| crystal | case | functional | remark | spin-up minus spin-down s-electron count in the atomic PAW sphere [electrons] | α minus β p-electron population in the atom's PAW sphere [electrons] |
|---|---|---|---|---|---|
| amorphous In-Ga-Zn oxide (In:Ga:Zn = 1:1:2) | O atom (neighbours Ga at 1.83 Å (which has 3 O), Zn at 1.95 Å (4 O), Zn at 1.97 Å (4 O); 2.77 Å from the defect) at an O vacancy (charge +1; the missing O was bonded to 1 In, 1 Ga and 2 Zn; nearest metals Ga at 1.9 Å, Zn at 1.9 Å, In at 2.1 Å, Zn at 2.4 Å and In at 3.3 Å) | LAK on r2SCAN geometries | a learned potential made the glass; it may ionize in a larger cell; this form is never the stable one in HSE06 | 0.005 | 0.058 |